Formula & Symmetry & System & Method & Result \\
\hline
Sc3Fe2RuSi3 & Amm2 & -3.6% biaxial strain in the (001) plane & OFR2 & net moment 0.04 μB/atom \\
La4FeCuCo2Ge8 & Cm & at 5 GPa & HSE & density of states within about 0.4 eV of the Fermi level 0.296 states/eV per atom \\
B5PAs2Sb2 & I-4m2 & - & r²SCAN & volume 14.9 Å³/atom \\
PbBi2Te2Se2 & P2/m & +3% uniaxial deformation along [100] & r²SCAN+rVV10 & volume 32.4 Å³/atom \\
Mn2CoZnC & P4/mmm & - & GGA-PBEsol & lattice constant a 3.800 Å; lattice constant c 3.706 Å; density 7.640 g/cm³; mean distance to the nearest neighbour 2.032 Å \\
K2NiH4 (potassium nickel hydride) & I4/mmm & keeping the Rb2NiH4 lattice & PET-OMat-S (machine-learned potential) & elastic constant C44 2.67 GPa; Poisson's ratio (Hill average) 0.233; longitudinal speed of sound in a polycrystal 3.091 km/s; transverse speed of sound in a polycrystal 1.823 km/s; elastic Debye temperature 221.1 K \\
Li2MgCuF6 (lithium magnesium copper fluoride) & P4/mmm & - & r²SCAN+D4 & density of states within about 0.2 eV of the Fermi level 0.113 states/eV per atom; spin polarisation near the Fermi level -100 %; largest spin moment on one atom 0.773 μB \\
KTiF2Cl2 & P4/mmm & - & r²SCAN & volume 21.1 Å³/atom \\
Li2BaSiO4 & I-42m & keeping the Li2BaGeO4 lattice & rigid-ion Morse (force field) & bulk modulus 59 GPa \\
orthorhombic NaTaO3 & Pnma & - & MACE-MPA-0+D3(BJ) (machine-learned potential) & energy relative to the Fd-3m structure -122.8 meV/atom \\
C6H2B2Cl2Se4 & P-1 & (001)-plane biaxial strain: -3% & DD-r²SCANH & calculated band gap 4.90 eV \\
Hf4TaN4 & I4/m & - & r²SCAN & energy of formation -1.63 eV/atom \\